First-principles data

Formula  Symmetry  Theory  Result
La2IrZn  Amm2  r2SCAN meta-GGA  C<sub>44</sub> 14.9 GPa; C<sub>55</sub> 2.1 GPa; C<sub>66</sub> 19.9 GPa
CaMg<sub>14</sub>CoO<sub>16</sub>  P4/mmm  r²SCAN+U  C<sub>11</sub> 302 GPa; C<sub>12</sub> 95.3 GPa; C<sub>13</sub> 93.1 GPa; C<sub>33</sub> 295 GPa; C<sub>44</sub> 139 GPa; C<sub>66</sub> 141 GPa
Sc<sub>3</sub>Ru<sub>2</sub>Ga<sub>4</sub>  C2/m  r2SCAN meta-GGA  C<sub>11</sub> 173 GPa; C<sub>12</sub> 85.3 GPa; C<sub>13</sub> 74.7 GPa; C<sub>22</sub> 198 GPa; C<sub>23</sub> 88.8 GPa; C<sub>33</sub> 195 GPa
alpha-praseodymium metaborate  -  r2SCAN meta-GGA  C<sub>46</sub> 54.1 GPa
SrCa<sub>2</sub>YTe<sub>4</sub>  P2/m  r²SCAN+rVV10  C<sub>46</sub> 14.6 GPa
Sr<sub>4</sub>Pd<sub>3</sub>Zn  Pmm2  r2SCAN meta-GGA  C<sub>11</sub> 55.9 GPa; C<sub>12</sub> 27.6 GPa; C<sub>13</sub> 25.6 GPa; C<sub>22</sub> 60.0 GPa; C<sub>23</sub> 28.9 GPa; C<sub>33</sub> 48.8 GPa
Cu<sub>5</sub>(NH<sub>3</sub>)<sub>4</sub>(CN)<sub>6</sub>  P2<sub>1</sub>/c  r²SCAN+rVV10  C<sub>46</sub> 4.9 GPa
Y<sub>4</sub>PTe<sub>2</sub>Se  P2/m  r²SCAN+rVV10  C<sub>44</sub> 62.4 GPa; C<sub>55</sub> 60.4 GPa; C<sub>66</sub> 48.9 GPa; C<sub>15</sub> -22.8 GPa; C<sub>25</sub> 23.2 GPa; C<sub>35</sub> -0.2 GPa